At the GW (G₀W₀@HSE06) level, monoclinic cuprous aluminum tetrabromide (space group C2) shows a median optical excitation energy of 10.39 eV.
At the DFT-r2SCAN level, a neutral Pt vacancy (next to 4 Hf and 8 Pt) in ScHfPt6 (space group P4/mmm) (32-atom cell) (remark: doubtful) shows a density of states within about 0.4 eV of the Fermi energy of 0.412 states/eV per atom.
According to DFT-r2SCAN, Sc substituting for Mg in Sr3Mg2Cu2As4 (space group P-3m1) (1 in 8) has a substitution energy E_sub of 0.00 eV.
According to DFT-PBEsol, tetragonal Sr4SbTe2Cl(100) (space group I4/mmm) (d_slab = 13.0 Å) has an electron affinity (EA) of 2.68 eV.
At the r2SCAN-L level, the neutral tantalum vacancy (VTa) in hexagonal TaSnSe2 (space group P6_3/mmc) (32-atom supercell) shows a density of states within about 0.4 eV of the Fermi energy of 0.441 states/eV per atom.
According to HISS, Ga7AlN6P2 (space group Pm) has a calculated largest energy gap near the Fermi level of 1.024 eV and a calculated E_LUMO − E_HOMO of 1.024 eV.
According to r2SCAN+SOC, a neutral Ba interstitial in Ba2IrPt3Ge4 (space group P-4m2) (30-atom cell, from the pure elements) (remark: doubtful: it includes the strain energy of another functional's geometry) has a formation energy E_f of 3.55 eV.
According to DFT-r2SCAN, Ni substituting for Pd in LaPd2Al3 (space group P6/mmm) (1 in 12) has a lattice parameter a of 5.487 Å, a c-axis length of 4.238 Å, a mean dopant–neighbour distance over the 6 closest atoms of 2.595 Å and a per-atom volume change ΔV/V0 of -0.727 %.
According to DFT-HSE06, neutral antisite selenium on the lead sublattice (SePb) in monoclinic HPbSeBr (space group C2/m) (24-atom supercell, referenced to the pure elements) (remark: doubtful: it includes the strain energy of another functional's geometry) has a formation energy E_f of 1.65 eV.
According to r2SCAN+rVV10, trigonal NiCu2(0001) (space group P-3m1) (d_slab = 18.4 Å) has a specific surface energy of 1.97 J/m².
At the DFT-r2SCAN level, the (11-20) surface of Mg2STe (space group R3m) (6.4 Å film) shows a specific surface energy of 0.44 J/m².
At the DFT-PBEsol level, Cd8Zn2SeS7Te2 (space group C2) shows an average volume per atom of 25.6 A^3/atom.